Computed values

With revPBE+D3, we obtain for InAl₅As₆ (P3m1) a theoretical electronic band gap of 1.09 eV.
Calculations on Au₂Cu₂In₃Sn (Pmm2) with r²SCAN yield a mean density of states in a window of roughly ±0.2 eV centred on EF of 0.304 states/eV per atom.